Computed values

Compound  Space group  Case  Functional  Remark  Calculated band gap [eV]  experimental value
NdTe  Fm-3m, No. 225  -  r2SCAN+rVV10  4f levels left out  0.0  -
In8AgAs7S32  P1, No. 1  -  hybrid DFT (HSE06)  -  1.2  -
CdAg2SiTe2Se2  C2, No. 5  -  DFT (r2SCAN)  -  0.8  -
Sc8SbSi7O28  Cm, No. 8  -  DFT (PBEsol)  -  0.6  -
GaMg2AsN4  Pmn2_1, No. 31  -  hybrid DFT (HSE06)  -  3.6  -
Sn3BaO4  P-62c, No. 190  -  hybrid DFT (HSE06)  -  2.6  -
Bi2SeS2  R-3m  -  DD-r2SCANH with spin-orbit coupling  -  0.7  -
Zr2CBi  P63/mmc  no spin  DFT (r2SCAN)  -  0.0  -
K2Te3  Pnma, No. 62  -  hybrid DFT (HSE06)  -  1.3  -
BiCdSb  P1, No. 1  -  DFT (r2SCAN)  -  0.0  -
HgMgO2  R-3m, No. 166  -  DD-RSH-CAM with spin-orbit coupling  -  4.2  -
PbSnS2  Pmc21  -  hybrid DFT (HSE06)  -  1.2  PbSnS2 (Pnma): optical gap 1.05 eV
Sn2Cs2ICl5  Amm2, No. 38  -  r2SCAN+rVV10  -  1.2  -
PtSi3P2  P1, No. 1  -  hybrid DFT (HSE06)  -  1.0  -
V4Nb4BiBa7O24  P1, No. 1  -  hybrid DFT (HSE06)  -  0.8  -
NiHf5Sb3  P6_3/mcm, No. 193  -  DFT (PBEsol)  -  0.0  -
Th5AsS4  Immm, No. 71  -  DFT (r2SCAN)  -  0.0  -
CdTl2GeTe4  I-42m, No. 121  -  hybrid DFT (HSE06)  -  0.7  -
X2-Sc2SiO5  C2/c, No. 15  -  an optimally tuned hybrid  -  7.5  -
SbAs3Se6  P-1, No. 2  -  an optimally tuned hybrid with spin-orbit coupling  -  1.9  -
GdRb3Br6  C2, No. 5  -  hybrid DFT (HSE06)  -  5.6  -
Al2BaO4  P2_1/c, No. 14  -  DFT (r2SCAN)  -  5.0  Al2BaO4 (P63): band gap 5.8 eV (approximate)
alpha-Zn2SiO4  -  -  r2SCANh  -  4.5  band gap 5.4 eV (willemite)
NbGaO3  C2/m, No. 12  -  hybrid DFT (HSE06)  -  2.6  -
Ba3Hf2Se7  I4/mmm  -  hybrid DFT (HSE06)  -  1.0  -
Cu2GaO5B  P2_1/c, No. 14  -  DFT (r2SCAN)  -  0.9  -
NdKTe4  P4/nbm, No. 125  -  hybrid DFT (HSE06)  4f levels left out  0.8  -
Ga3SbTe3  Cm, No. 8  -  r2SCAN+rVV10  -  0.3  -
InCu2Pd8  C2/m, No. 12  -  DFT (r2SCAN)  -  0.0  -
FeLi2I4  P-42m, No. 111  -  DFT (r2SCAN)  -  0.9  -
BeCsAsO4  Pna2_1, No. 33  -  DFT (r2SCAN)  -  5.0  -
In7La24SbO48  Cm, No. 8  -  HSEsol  -  3.2  -